| crystal | space group | system | functional | strain energy per atom [meV atom⁻¹] | tension-positive uniaxial stress [GPa] |
|---|---|---|---|---|---|
| SiO2 | Ima2 | +1.5% uniaxial strain along [100], other dimensions held | PBEsol | 0.421 | 0.861 |